formula  space group  functional  result
Nb4VCr  Amm2, No. 38  DFT (r2SCAN)  average DOS within approximately ±0.4 eV of the Fermi level 1.295 states/eV per atom; highest phonon frequency at q = 0 for the cell used in the calculation 251.6 cm^-1; mixing energy relative to V5Cr and Nb5Cr in the Cmmm structure 26.49 meV per atom
Hf2TiSe6  C2/m, No. 12  DFT-LDA  average DOS within approximately ±0.4 eV of the Fermi level 0.243 states/eV per atom
NiPt3  R-3m  hybrid DFT (HSE06)  average DOS within approximately ±0.4 eV of the Fermi level 0.546 states/eV per atom; near-EF spin polarization 5.05 %; maximum site-projected spin moment 1.496 μ_B
ZrHf2O  Cmmm, No. 65  DFT (r2SCAN)  average DOS within approximately ±0.4 eV of the Fermi level 0.439 states/eV per atom; highest phonon frequency at q = 0 for the cell used in the calculation 514.5 cm^-1